Crystal, Space group, Functional, Result, measured
MnFe3, P4/mmm, r2SCAN, crystallographic density Dx 7.61 g/cm³; energy above the lowest-energy combination of other phases 79 meV/atom; cohesion energy 4.23 eV atom⁻¹; DOS at EF 0.74 per eV per atom, -
Ga2 Ge1 Ni3 Si3, "Cmce, #64", r2SCAN, crystallographic density Dx 6.47 g/cm³; energy above the lowest-energy combination of other phases 79 meV/atom; cohesion energy 4.45 eV atom⁻¹; DOS at EF 0.23 per eV per atom, -
Hf2 In2 N1, "P-3m1, #164", r2SCAN, crystallographic density Dx 10.97 g/cm³; energy above the lowest-energy combination of other phases 130 meV/atom; cohesion energy 5.26 eV atom⁻¹; DOS at EF 0.50 per eV per atom, -
Ca3 Hg3 Sb4, "I-43d, #220", r2SCAN, crystallographic density Dx 7.29 g/cm³; energy above the lowest-energy combination of other phases 58 meV/atom; cohesion energy 2.39 eV atom⁻¹, -
Al4 Ga2 O9, "P-3c1, #165", r2SCAN, crystallographic density Dx 4.88 g/cm³; energy above the lowest-energy combination of other phases 14 meV/atom; cohesion energy 5.93 eV atom⁻¹, -
Ru3 Ta2 Te1, "I4/mmm, #139", r2SCAN, crystallographic density Dx 11.01 g/cm³; energy above the lowest-energy combination of other phases 95 meV/atom; cohesion energy 6.50 eV atom⁻¹; DOS at EF 0.14 per eV per atom, -
Ca1 Li2 N6 Na2 Si2 Sr2, "P1, #1", r2SCAN, crystallographic density Dx 3.40 g/cm³; energy above the lowest-energy combination of other phases 63 meV/atom; cohesion energy 4.21 eV atom⁻¹, -
Ge2 Pr1 Rh1, "Cmcm, #63", r2SCAN, crystallographic density Dx 7.97 g/cm³; energy above the lowest-energy combination of other phases -10 meV/atom; DOS at EF 0.41 per eV per atom, -
Hg2 Mg4 O3, "P-3m1, #164", r2SCAN, crystallographic density Dx 7.72 g/cm³; cohesion energy 3.71 eV atom⁻¹; DOS at EF 0.132 per eV per atom, -
ZrNi2Si2, I4/mmm, r2SCAN, crystallographic density Dx 6.48 g/cm³; energy above the lowest-energy combination of other phases -43 meV/atom; cohesion energy 5.70 eV atom⁻¹; DOS at EF 0.51 per eV per atom, -
Sb4Te, R-3m, r2SCAN+D4, crystallographic density Dx 6.43 g/cm³; energy above the lowest-energy combination of other phases 35 meV/atom; DOS at EF 0.29 per eV per atom, -
I1 Mo1 Nb1 Te3, "Pmmn, #59", r2SCAN+rVV10, crystallographic density Dx 7.22 g/cm³; energy above the lowest-energy combination of other phases 37 meV/atom; cohesion energy 4.06 eV atom⁻¹, -
Pt8 Ru8 Sc15 V1, "F-43m, #216", r2SCAN, crystallographic density Dx 9.65 g/cm³; energy above the lowest-energy combination of other phases 43 meV/atom; cohesion energy 6.00 eV atom⁻¹; DOS at EF 0.21 per eV per atom, -
NiIr, I41/amd, r2SCAN, crystallographic density Dx 16.83 g/cm³; energy above the lowest-energy combination of other phases -16 meV/atom; cohesion energy 5.91 eV atom⁻¹; DOS at EF 0.98 per eV per atom, -
CsBa14GdNi16O32, Pm, r2SCAN+U, crystallographic density Dx 6.04 g/cm³; energy above the lowest-energy combination of other phases 60 meV/atom, -
nickel(II) telluride, "Cmcm, #63", r2SCAN, crystallographic density Dx 7.93 g/cm³; energy above the lowest-energy combination of other phases 72 meV/atom; cohesion energy 3.59 eV atom⁻¹; DOS at EF 0.49 per eV per atom, "NiTe (NiAs type, P63/mmc): density 8.5 g/cm³ (X-ray density, X-ray powder diffraction); NiTe (P63/mmc): cohesive energy 660 kJ/mol (heats of formation)"